DFT results

HSE06 run on InAl2P2As (space group P3m1, trigonal), tin-for-indium substitution, 1 of 4 replaced (remark: doubtful) finished: net spin magnetisation per cell = 0.500 μ_B, maximum local spin moment = 0.016 μ_B
PBEsol run on HfSiC2 (space group P3m1, trigonal), gallium-for-silicon substitution (site 3 of 3), 1 of 9 replaced (remark: doubtful) finished: net spin magnetisation per cell = 0.478 μ_B, maximum local spin moment = 0.036 μ_B
PBEsol run on potassium hexafluorobismuthate (space group P4_2/mcm, tetragonal), tin-for-bismuth substitution, 1 of 4 replaced finished: net spin magnetisation per cell = 1 μ_B, maximum local spin moment = 0.149 μ_B
PBEsol run on Ba2ScTaO6 (space group P4/mmm, tetragonal), chlorine-for-oxygen substitution (next to 1 Ta), 1 of 24 replaced (remark: doubtful) finished: net spin magnetisation per cell = 0.004 μ_B, maximum local spin moment = 0.001 μ_B